DFT results

We ran hybrid DFT (HSE06) on orthorhombic MnN2Si (space group Pna21, #33) and found that its electronic permittivity is 5.09, its refractive index is 2.26, its birefringence is 0.019, its reflectance below the gap is 0.149 and its electronic polarisability is 5.90 Å³ per formula unit.